{"compound": "zinc-blende ZnS", "space_group": "F-43m", "system": "Se substituting for S, 1 in 16", "method": "r²SCAN+SOC", "ΔE_sub [eV]": 0.4}
{"compound": "trigonal CeY2H9", "space_group": "P-3m1", "system": "neutral H monovacancy (V_H) (next to 1 Ce, 10 H and 3 Y), 36-atom cell, from the pure elements", "method": "PBEsol", "formation energy E_f [eV]": 0.3}